Calculated properties

α-cristobalite SiO2(101) with a single-silanol density of 4.9 nm⁻², band of the Si-O stretch of OH bonded to Si (mixed with the bend of OH bonded to Si; motion of the slab's own bonds; 6 modes per cell) at the reacting site after the step Hf-O-H* + TiCl4 → Hf-O-TiCl3* + HCl (earlier: HfCl4 binds at O-H and loses Cl as HCl, then H2O replaces the grafted group's Cl with OH, releasing HCl (three times)), A_cell = 1.6 nm²; rev-vdW-DF2 (remark: such values missed their lab check in r2SCAN+rVV10; the product may have lower forms); harmonic wavenumber (intensity-weighted mean) 922 cm-1